Computed values

crystal, symmetry, theory, surface energy γ [J/m2]
LiSc4Pt3(114) slab, "I4/mmm, tetragonal", r²SCAN, 1.4